With SOGGA11, we obtain for bismuth oxysulfide (space group P-3m1, trigonal) (-1% equibiaxial strain in (0001)) a volume of 18.1 Å³ per atom.

Calculations on Sr2AuN (space group R-3m, rhombohedral) with PET-MAD-S 1.6 (machine-learned potential) (remark: without LO-TO splitting) yield a highest zone-center phonon of 349 cm⁻¹.

Calculations on Zn4SeSPo2 (space group I-4) (+1% uniaxial strain along [110]) with PBEsol+D3 yield an energy relative to the unstrained cell of 0.463 meV/atom and a uniaxial stress, positive in tension of 0.581 GPa.

Calculations on MgHf2C (space group P63/mmc) with PBEsol yield a formation energy of -0.50 eV per atom.

Calculations on Rb3K3OTe2 (space group Fmm2, orthorhombic) with PBEsol yield a lowest optical phonon at the zone centre (negative if imaginary) of 24.87 cm⁻¹, a mean electronic relative permittivity of 4.371 and a long-wavelength refractive index (mean over directions) of 2.091.

Calculations on Cu2ZnSnS2Te2 (space group Fmm2, orthorhombic) (at 8 gigapascals) with LDA (remark: without LO-TO splitting) yield a highest zone-center phonon of 355 cm⁻¹.

With r2SCAN, we obtain for RbAlPH (space group P63mc) a volume of 21.7 Å³ per atom.

With SCAN, we obtain for Li2AlF5 (space group P4/mmm, tetragonal) a theoretical smallest direct gap of 6.803 eV.